First-principles data

With HSE06-D3(BJ)//r²SCAN+rVV10, we obtain for the etch step (*Si)SiH(OH)2 + HF(g) + H2O(g) → *SiH + H2O(g) + SiHF(OH)2(g) (HF breaking the last Si-Si back bond, with H2O as the proton's relay) on Si(111), with one H on each top Si atom (1.15 nm² cell) (remark: not checked against measurements) a combined adsorption energy of the two reactant molecules before reaction (negative = exothermic) of -1.03 eV, a reaction energy ΔE = E(separated products) − E(separated reactants) of -1.12 eV, a reaction energy with products still adsorbed, relative to the separated reactants of -1.68 eV and an E_des of both gaseous products of 0.56 eV. With rev-vdW-DF2//r²SCAN+rVV10, we obtain for the reaction O-HfBr3* + H2O + H2O → O-HfBr2(OH)* + HBr + H2O (co-reactant's ligand exchange; following O-H* + HfBr4 → O-HfBr3* + HBr; the grafted Hf is bonded to one O and one OH of the surface) on OH-terminated α-cristobalite SiO2(101), 4.9 single SiOH/nm² (in-plane supercell area 1.63 nm²) (remark: not checked against measurements) a ΔE_coads, both molecules before reaction, negative means bound of -1.68 eV and a net reaction energy including product desorption, from separated reactants to separated products of 0.18 eV. With HSE06-D3(BJ)//r²SCAN+rVV10 with a ωB97M-V cluster correction, we obtain for the etch step (*N)2(*NH)SiF + HF(g) + NH3(g) → (*N)(*NH)SiF2 + *NH + NH3(g) (HF breaking the Si-N back bond (to *N), with NH3 as the proton's relay) on β-Si3N4(0001) with OH and NH coverages of 6.0 and 6.0 nm⁻² (A_cell = 1.50 nm²) (remark: not checked against measurements; the surface is metastable, as it has a lower form) a combined adsorption energy E_ads of both molecules in the pre-reaction complex (negative if favourable) of -1.22 eV, a reaction energy ΔEr (free reactants → free products) of 0.00 eV and a relative energy of the adsorbed product state (separated reactants = 0) of -0.39 eV. Calculations on the etch step (*Ge)(*GeH)(*Si)Si(OH) + HF(g) + HF(g) → (*Ge)(*GeH)SiF(OH) + *SiH + HF(g) (HF breaking the Si-Si back bond, with a second HF as the proton's relay) on OH/H-terminated Si0.5Ge0.5(100) (OH on Si and H on Ge in each dimer, alternating sides of the row) (reacting Si initially bonded to O (1.66 Å), Si (2.36 Å), Ge (2.40 Å) and Ge (2.47 Å), breaking the 2.36 Å bond, cell area 1.22 nm²) with rev-vdW-DF2//r²SCAN+rVV10 (remark: not checked against measurements; one random arrangement of the alloy) yield a combined adsorption energy E_ads of both molecules in the pre-reaction complex (negative if favourable) of -1.39 eV, a reaction energy ΔEr (free reactants → free products) of -0.82 eV, an E(separated products) − E(separated reactants) at the best site found of -0.94 eV and a relative energy of the adsorbed product state (separated reactants = 0) of -1.27 eV. Calculations on the etch step (*Ge)2(*GeCl)GeCl + H2O(g) + H2O(g) → (*Ge)2(*GeCl)Ge(OH) + HCl(g) + H2O(g) (H2O replacing Cl, with a second H2O as the proton's relay) on germanium (100) surface in the 2×1 reconstruction with one chlorine atom at each end of every dimer (A_cell = 1.28 nm²) with rev-vdW-DF2//r²SCAN+rVV10 (remark: not checked against measurements) yield a combined adsorption energy E_ads of both molecules in the pre-reaction complex (negative if favourable) of -0.99 eV, a reaction energy ΔEr (free reactants → free products) of 0.53 eV, a relative energy of the adsorbed product state (separated reactants = 0) of -0.23 eV and an energy required to desorb both gaseous products of 0.77 eV.